When Ca3YHf2As6 (C2/m) is calculated with r2SCAN+SOC (remark: doubtful: it includes the strain energy of another functional's geometry), the formation energy is -1.4 eV/atom. When Ge_P in TiP2O6F2 (P-3) (1 in 6) is calculated with DFT-LDA (remark: doubtful: it includes the strain energy of another functional's geometry), the substitution energy is 4.8 eV. We ran GGA-PBEsol on Mg2Y6C (C2/m) and found that its volume is 27 Å³/atom. When neutral I_i in RaAlO6I (P312) (27-atom cell) is calculated with r2SCAN meta-GGA (remark: doubtful: the cell's symmetry or starting geometry may have kept it from a lower structure), the net spin moment of the cell is 1 μB and the largest spin moment on one atom is 0.504 μB. We ran r2SCAN+D3(BJ)-ATM on Cd_La in Ba2LaTaO6 (R-3) (1 in 4) (remark: doubtful) and found that its net spin moment of the cell is 1 μB. We ran HSE06 hybrid DFT on neutral V_Sr (10-fold site) in Ba2Sr2Pd (P4/mmm) (30-atom cell) and found that its density of states within about 0.4 eV of the Fermi level is 0.767 states/eV per atom. We ran r2SCAN meta-GGA on CoNi3Cu2 (P-3m1) and found that its volume is 11 Å³/atom. We ran PET-OMat-S (machine-learned potential) on Mn_Fe in FePd6In (P4/mmm) (1 in 4) and found that its substitution energy is -0.6 eV. When the (0001) surface plane of Ag6Al (R-3) (9.3 Å film) is calculated with HSE06 hybrid DFT (remark: doubtful: it includes the strain energy of another functional's geometry), the surface energy is 0.8 J/m2. We ran r2SCAN meta-GGA on BiGaO3 (P-1) and found that its lattice constant a is 5.128 Å, its lattice constant b is 5.128 Å and its lattice constant c is 7.416 Å. When Ba substituting for Ca in SrCaInN (Cmcm) (1 in 8) is calculated with r2SCAN meta-GGA, the lattice constant a is 3.664 Å, the lattice constant b is 21.53 Å, the lattice constant c is 5.043 Å, the mean distance from the doped site to its 4 nearest neighbours is 2.687 Å and the change in volume per atom is 1.939 %. When neutral V_Pd (site 1 of 3) in La2Pd4Al3Si (P-4m2) (30-atom cell) is calculated with r2SCAN+SOC, the density of states within about 0.4 eV of the Fermi level is 0.547 states/eV per atom. When Sb substituting for Si in W2Mo4C5Si (P3m1) (1 in 4) is calculated with MS-PBEl, the density of states within about 0.4 eV of the Fermi level is 0.366 states/eV per atom. We ran r2SCAN+rVV10 on a 2D sheet of Ge3Te4 (R-3m) (1 layer) and found that its mean distance to the nearest neighbour is 2.810 Å, its height between the outermost atoms is 10.61 Å and its lattice constant a is 3.997 Å. We ran BEEF-vdW on Hf substituting for Ti (14-fold site) in Ti2Pt2Cu2InAl (P-4m2) (1 in 8) and found that its density of states within about 0.4 eV of the Fermi level is 0.464 states/eV per atom. We ran optPBE-vdW on neutral V_Cd (site 1 of 2) in PbCd2Se3 (C2/c) (36-atom cell, from the pure elements) (remark: doubtful: it includes the strain energy of another functional's geometry) and found that its formation energy is 1.7 eV.